First-principles data

Formula & Space group & Functional & E$_f$ [eV atom⁻¹] & expt. \\
\hline
orthorhombic Sr$_2$SnSe$_3$ & Imm2 & r2SCAN+rVV10 & -1.7 & - \\
LiGaGeSe4 & I-4 & r2SCAN+rVV10 & -0.7 & - \\
KHg(CN)2I & Cmcm & r2SCAN+rVV10 & -0.1 & - \\
orthorhombic LaNiSn & Pnma & r²SCAN & -0.6 & - \\
CdZnGe2O6 & R3 & r²SCAN & -1.7 & - \\
rhombohedral Y$_2$Os$_3$Be & R-3m & r²SCAN & -0.3 & - \\
trigonal Li$_5$NpO$_6$ & P3$_1$12 & r²SCAN & -2.5 & - \\
tetragonal LaPtGe$_3$ & I4mm & r²SCAN & -0.8 & - \\
GaTeCl & Pnnm & optB86b-vdW & -0.8 & - \\
fluorite-type magnesium difluoride & Fm-3m & r2SCAN+U & -3.7 & MgF2 (P42/mnm): formation enthalpy -1123.4 kJ/mol (298 K) \\
tetragonal TcOsAl$_2$ & P4/nmm & GGA-PBEsol & -0.4 & - \\
hexagonal potassium tetrahydridoborate (KBH$_4$) & P6$_3$mc & r²SCAN & -0.4 & KBH4 (Fm-3m): formation enthalpy -227.4 kJ/mol, or -0.3928 eV/atom (298 K) \\
Li2Cu2TiS4 & I-42m & HSE & -1.2 & - \\
monoclinic PbTa$_2$V$_2$O$_{11}$ & Cm & r²SCAN & -2.7 & - \\
CsHS & P4mm & r²SCAN & -0.9 & CsHS (Pm-3m): formation enthalpy -263 kJ/mol (298 K) \\
rhombohedral LiPb$_2$SbTe$_4$ & R-3m & r2SCAN+rVV10 & -0.5 & - \\
(HF)2(NF3) & Cm & r2SCAN+D3 & -1.1 & - \\
tetragonal SrLaON & P4/mmm & HSE & -2.0 & - \\
rhombohedral Mn$_3$GeTe$_4$ & R-3m & r2SCAN+rVV10 & -0.4 & - \\
monoclinic CaAc$_2$O$_3$Te & C2/m & r²SCAN & -3.2 & - \\
YbPd3H & Pm-3m & r²SCAN & -0.7 & - \\
GaSn2Br4Cl & I4/mcm & r²SCAN & -0.8 & - \\
orthorhombic NaSi$_2$N$_3$ & Cmc2$_1$ & r²SCAN & -1.2 & - \\
V2H & P-4m2 & r²SCAN & -0.1 & - \\
hexagonal Zr$_3$IrTe$_3$ & P6$_3$/m & r2SCAN+rVV10 & -0.8 & - \\
monoclinic NaZr$_2$N$_3$ & C2/m & r²SCAN & -1.6 & - \\
cubic LiAg$_2$GaF$_6$ & Fm-3m & r²SCAN & -2.3 & - \\
ICl3 & P-1 & r2SCAN+D4 & -0.3 & formation enthalpy -89 kJ/mol (298 K) \\
monoclinic CsKAu & C2/m & r²SCAN & -0.2 & - \\
monoclinic TeSe$_5$ & C2 & optB86b-vdW & 0.0 & - \\
orthorhombic Ba$_2$Cd$_3$Bi$_4$ & Cmce & r2SCAN+rVV10 & -0.6 & - \\
orthorhombic CuGaSeS & I2$_1$2$_1$2$_1$ & r²SCAN & -0.6 & - \\